DFT results

Zr2GeSiO8 (#82), (100)-plane biaxial strain: +1% by GGA-PBE → volume per atom 11 Å³ per atom
Zr2TiSnTe8 (P2/m) by MACE-MPA-0 (machine-learned potential) → volume per atom 33 Å³ per atom
MoSSe (#187), uniaxially strained by -0.8% along [1-100] by LDA+SOC → computed lowest direct band-gap energy E_dir 0.827 eV
Fe3NiB2 (#42), (001)-plane biaxial strain: +1% by LDA → length of lattice vector a 4.133 Å, unit cell dimension b 6.999 Å, cell parameter along the c axis 6.962 Å, theoretical density 8.174 g/cc, average nearest-neighbor distance 2.097 Å, shortest Fe nearest-neighbour distance 2.110 Å